formula, symmetry, system, method, calculated bandgap energy [eV], measured
SiGe, "C2/m, monoclinic", -, GLLB-SC, 0.90, "Si0.5Ge0.5 (alloy, amorphous): optical gap = 1.43 eV (film, hydrogenated a-Si,Ge:H, about 50 at.% Ge, magnetron sputtered, Tauc plot)"
GaAlSbBi, -, "(11-20)-oriented slab, ca. 9 Å thick, in the ordered crystal's own setting, outermost Bi sites occupied by As", PBE+D3(BJ), 0.70, -
SnGeO4(100) surface, "Cmmm, orthorhombic", 9.7-Å-thick slab, HSE, 2.02, -
PtSeTe, P3m1, "sheet, 5 layers", GGA-PBEsol, 0.00, -